First-principles data

At the LDA level, monoclinic HfVS$_2$Se$_2$ in Cm shows a net magnetic moment μ of 0.2 μB per atom.
At the BEEF-vdW level, the (010) surface of Zr6FeCo5 in Cmmm (13.3 Å film) shows a net magnetic moment μ of 0.2 μB per atom.
According to PBEsol, tetragonal Tl$_2$MnBr$_4$Cl$_2$ in I4/mmm has a net magnetic moment μ of 0.3 μB per atom.
According to vdW-DF-cx, a two-dimensional (2D) nanosheet of monoclinic ZrV$_2$SnSe$_8$ in C2 (2L) has a net magnetic moment μ of 0.2 μB per atom.
According to r2SCAN+rVV10, hexagonal Co$_6$Ge$_2$Si in P$\bar{6}$2m has a net magnetic moment μ of 0.8 μB per atom.
According to TASK, the (001) facet of orthorhombic ErMnO$_3$ (t$_{film}$ = 5.2 Å) has a net magnetic moment μ of 1.4 μB per atom.
At the rVV10 level, monoclinic Hf$_3$VS$_4$Se$_4$ in Pm shows a net magnetic moment μ of 0.1 μB per atom.
At the HSE06 level, trigonal Mn$_2$Ga$_2$Si in P$\bar{3}$m1 shows a net magnetic moment μ of 1.1 μB per atom.
At the r2SCAN+rVV10 level, the (10$\bar{1}$0) facet of hexagonal Mn$_6$Ge$_2$P in P$\bar{6}$2m (t$_{film}$ = 16.4 Å) shows a net magnetic moment μ of 2.1 μB per atom.
According to HSEsol, tetragonal TiNi$_3$Al$_4$ in I4/mmm has a net magnetic moment μ of 0.2 μB per atom.
At the PBEsol level, Co3Si2Ge in P-3m1 shows a net magnetic moment μ of 0.3 μB per atom.
At the r2SCAN level, the (100) facet of tetragonal Co$_2$Ni in I4/mmm (t$_{film}$ = 6.1 Å) shows a net magnetic moment μ of 1.5 μB per atom.
According to PBEsol, the (100) facet of tetragonal EuIr$_2$Si$_2$ in I4/mmm (t$_{film}$ = 8.1 Å) has a net magnetic moment μ of 1.4 μB per atom.
At the r2SCAN level, a (110)-oriented film of TiPd$_2$Sn (thickness ≈ 9 Å, Fe substituted for the outermost Pd) (remark: doubtful) shows a net magnetic moment μ of 0.4 μB per atom.
At the r2SCAN level, the (110) surface of Fe8Ga in I4/mmm (11.9 Å film) shows a net magnetic moment μ of 2.4 μB per atom.
At the HSE06 level, the (10$\bar{1}$0) facet of hexagonal NbMnAs in P$\bar{6}$2m (t$_{film}$ = 11.1 Å) (remark: not the ground state) shows a net magnetic moment μ of 1.1 μB per atom.
At the HSE06 level, a (110) film of CoPt2Cu (about 8 Å thick) shows a net magnetic moment μ of 0.7 μB per atom.
At the SCAN+rVV10 level, the (001) facet of tetragonal WCr$_2$ in I4/mmm (t$_{film}$ = 13.2 Å) (remark: doubtful) shows a net magnetic moment μ of 0.5 μB per atom.
At the PBEsol level, the (100) facet of orthorhombic InMnF$_3$ in Ama2 (t$_{film}$ = 6.1 Å) (remark: not the ground state) shows a net magnetic moment μ of 1.0 μB per atom.
According to vdW-DF-cx, the (10$\bar{1}$1) facet of rhombohedral Fe$_3$Ge$_2$ in R$\bar{3}$m (t$_{film}$ = 16.7 Å) has a net magnetic moment μ of 1.0 μB per atom.
According to BEEF-vdW, Mn2FeB2 in P4/mbm has a net magnetic moment μ of 1.0 μB per atom.
At the PBEsol level, the (001) surface of Pt2Ni in I41/amd (22.8 Å film) shows a net magnetic moment μ of 0.4 μB per atom.
At the mBEEF level, monoclinic FeAl$_2$Cd$_4$ in C2/m shows a net magnetic moment μ of 0.3 μB per atom.
According to PBEsol, the (110) facet of tetragonal MnPd$_3$Al$_4$ in P4/mmm (t$_{film}$ = 6.3 Å) has a net magnetic moment μ of 0.3 μB per atom.